Calculations on the reaction HfCp(NMe2)3 → Hf(C5H5)(NMe2)2* + NMe2* (HfCp(NMe2)3 = (cyclopentadienyl)tris(dimethylamido)hafnium) at a full inhibitor layer of bis(dimethylamino)dimethylsilane (bound by SiMe2(NMe2)2 → SiC4H12N* + C2H6N*; 1.3 per nm²) on bare W(110) slab (1.48 nm² supercell) with r2SCAN+rVV10 (remark: an unconfirmed saddle; the inhibitors move aside, over an unknown barrier) yield a transition-state Hf–N distance (reacting atoms) of 3.16 Å and a transition-state N–W distance (reacting atoms) of 2.32 Å. With r2SCAN+rVV10, we obtain for the reaction Hf(NMe2)4 → Hf(NMe2)3* + NMe2* (Hf(NMe2)4 = tetrakis(dimethylamido)hafnium) at a full inhibitor layer of iodoethane (bound by EtI → C2H4* + I* + ½ H2; 2.5 per nm²), less one molecule per cell, on bare Ru(0001) slab (1.57 nm² supercell) (remark: the inhibitors move aside, over an unknown barrier) a transition-state Hf–N distance (reacting atoms) of 3.05 Å, a transition-state Hf–Ru distance (reacting atoms) of 2.98 Å and a transition-state N–Ru distance (reacting atoms) of 2.08 Å. With r2SCAN+rVV10, we obtain for the reaction [C6H6N]* + HfCpCl3 → Cl* + [C6H6N]Hf(C5H5)Cl2 (HfCpCl3 = trichloro(cyclopentadienyl)hafnium) at a full inhibitor layer of aniline (bound by aniline → C6H6N* + ½ H2; 5.4 per nm²), less one molecule per cell, on bare Cu(111) slab (1.48 nm² supercell) a transition-state Hf–N distance (reacting atoms) of 3.05 Å, a transition-state Hf–Cl distance (reacting atoms) of 2.42 Å and a transition-state Cl–Cu distance (reacting atoms) of 2.74 Å.